Calculated properties

According to DFT (PBEsol), cubic In₄Se₃S (Pm-3m, #221) has a volume of 23.9 Å³ per atom.

According to DFT (PBE), monoclinic Lu-Zr-Au compound LuZrAu₄ (C2/m, #12) (remark: without LO-TO splitting) has a top optical phonon of 176 cm⁻¹.

According to r2SCAN meta-GGA, the monoclinic beryllium mercury zinc telluride BeHgZnTe₃ (010) surface (Cm, #8) (4.3 Å thick layer) has an electron affinity of 3.41 eV.

According to r2SCAN meta-GGA, the monoclinic PtSeTe (010) surface (Cm, #8) (5.9 Å thick layer) has a density of states within about 0.2 eV of the Fermi level of 0.405 states/eV per atom.

According to DFT (PBEsol), the orthorhombic indium gallium phosphide InGaP₂ (100) surface (Pmn2₁, #31) (4.0 Å thick layer) has an electron affinity of 3.76 eV.

At the DFT (PBEsol) level, a neutral In-on-As antisite defect (InAs) (next to 1 Ga and 3 In) in trigonal InGa₂As₂Sb (P3m1, #156) (simulation box of 24 atoms) shows a mean outward shift of the defect site's first shell of neighbours of 0.115 Å and a largest shift of a host atom of 0.270 Å.

At the PBE+D3(BJ) level, monoclinic Ta₂Se₃S₂ (C2/m, #12) shows a density of 7.240 g/cm³, a mean distance to the nearest neighbour of 2.465 Å, a lattice constant a of 16.00 Å, a lattice constant b of 3.454 Å, a lattice constant c of 5.750 Å and a β of the conventional cell of 106.8 °.

According to r2SCAN meta-GGA, Nb substituting for Ti (site 3 of 3) in TiSiC2 (P3m1) (1 in 9) has a lattice constant a of 3.196 Å, a lattice constant c of 15.99 Å, a mean distance from the doped site to its 4 nearest neighbours of 2.030 Å and a change in volume per atom of 0.654 %.

At the r2SCAN meta-GGA level, a neutral N vacancy (next to 5 Ti and 1 Zr) in ZrTi5N6 (C2/m) (36-atom cell) shows a density of states within about 0.4 eV of the Fermi level of 0.394 states/eV per atom.

According to r2SCAN+D3(BJ)-ATM, an I-on-S substitution (IS) in monoclinic CuGaSSe (Cc, #9) (+0.75% biaxial strain in the (001) plane ({001} in the parent tetragonal cell), 1/8 doping) has a substitution energy of 2.36 eV.

According to rev-vdW-DF2, a freestanding sheet of trigonal ZrSSe (P3m1, #156) (thickness of 5 layers) (remark: doubtful) has an ionization potential of 5.82 eV.

According to DFT (PBE), the monoclinic Pt-Cu-Al compound PtCu₂Al₂ (001) surface (C2/m, #12) (8.9 Å thick layer) has a density of states within about 0.2 eV of the Fermi level of 0.323 states/eV per atom.

At the PET-MAD-S 1.6 (machine-learned potential) level, the hexagonal Mn-Ir compound Mn₃Ir (0001) surface (P6₃/mmc, #194) (5.9 Å thick layer) shows a surface energy of 2.96 J/m².

At the DFT (PBE) level, In2AsSb (P3m1) (remark: doubtful) shows an elastic constant C13 of 21.39 GPa, an elastic constant C33 of 84.71 GPa and an elastic constant C44 of 17.37 GPa.

According to AM05, a Te-on-Br substitution (TeBr) in a sheet of gold monobromide (AuBr) (5.56% Te-doped) (remark: doubtful: the cells may differ in a second way, such as a distortion that only some of them made, so their differences needn't come from the stated change) has a net spin moment of the cell of 1 μB and a largest spin moment on one atom of 0.376 μB.

According to revPBE, a neutral P interstitial in Ga4Al2N3P3 (P3m1) (36-atom cell) (remark: doubtful: the moment doesn't fit the electron count, so bands are partly filled on this k-mesh) has a net spin moment of the cell of 0.817 μB and a largest spin moment on one atom of 0.147 μB.